* AgAsF6 (#225): r2SCAN shifted to the HSE06 gap long-wavelength refractive index 1.41, clamped-ion dielectric permittivity ε(∞) 1.99, refractive index at a wavelength of 589 nm 1.43, Abbe number 43, E_onset (direct absorption, α = 1/μm) 4.42 eV, calculated excess of the optical onset over the energy gap 0.35 eV